First-principles data

Q: What does RPBE//rev-vdW-DF2 give for the reaction Ni(CH2CHCH2)2* → Ni(CH2CHCH2)* + CH2CHCH2* on Ni-terminated δ-Ni2Si(100) (axes b < a < c) precovered with 5.7 Cl per nm² (1.05 nm² cell) (remark: the saddle has no imaginary mode on a rigid slab; close to its periodic image, so may depend on the cell's size; the reactant is unbound in this method, so this means little)?
A: The energy barrier for the surface reaction from the adsorbed initial state is 0.69 eV.

Q: What does HSE06-D3(BJ)//r²SCAN+rVV10 give for the reaction SiH4(g) + NH2* → NH(SiH3)* + H2(g) (exchange with a surface group; the molecule's Si atom gives one of its own H atoms to the leaving group, and takes the surface's) at a surface Ga atom on otherwise clean GaN(101̄0) surface (a neighbouring N bears H, 1.32 nm² cell) (remark: not checked against measurements; the reference surface relaxed to a lower form; the surface rearranged as it relaxed)?
A: The adsorption energy of the reactant before it reacts (negative values mean binding) is -0.69 eV.

Q: What does PBEsol ΔSCF on r²SCAN geometries give for a Be-on-B substitution next to an As-on-B antisite defect (Be_B–As_B) in cubic boron arsenide (space group No. 216) (charge -1, atom: As with 4 As at 2.38 to 2.43 Å, part of the defect) (remark: such values missed their lab check; one k-point can split like atoms by about 0.3 eV; less sure, as charge may have moved towards the hole)?
A: The As 3d core-level shift relative to the perfect crystal is -0.66 eV.

Task: estimate the transition-state theory on HSE06-D3(BJ)//r²SCAN+rVV10 result for the reaction O-H* + InMe3 → O-InMe2* + CH4 (first ligand exchange) on Si0.5Ge0.5(100), with OH on each dimer's Si and H on its Ge, on alternate sides of the row (1.22 nm² cell) (remark: r2SCAN+rVV10 missed its lab check on barriers; one random arrangement of the alloy).
Answer: base-10 logarithm of the rate constant (s⁻¹) at 300 °C, with the adsorbed state as the initial state 6.6 and base-10 logarithm of the rate constant (s⁻¹) at 400 °C, with the adsorbed state as the initial state 7.5